boron replacing a dangling-bond silicon atom back-bonded to three carbon atoms close to the interface of SiO₂ with the polar surfaces of 4H-SiC (0.8 Å into the 4H-SiC from interface 1, the Si face, (0001), of 4H-SiC against SiO2) was studied in HISS (remark: one site in one model; one charge is only metastable; the same calculation in HSE06 missed its lab check), where its defect level (0/-1) above EV of 4H-SiC equals 3.69 eV and its defect level (-1/-2) above EV of 4H-SiC equals 4.35 eV.